{"formula": "Sc6As2S", "sg": "C2/m", "xc": "DFT (r2SCAN)", "bulk modulus [GPa]": 83}
{"formula": "NaAg7Cd4Ge4S16", "sg": "P1", "xc": "DFT (r2SCAN)", "bulk modulus [GPa]": 56}
{"formula": "InGa3Se4", "sg": "P3m1", "xc": "r2SCAN+rVV10", "bulk modulus [GPa]": 31}
{"formula": "BiNiO(AsO4)", "sg": "P-1", "xc": "r2SCAN+U", "bulk modulus [GPa]": 76}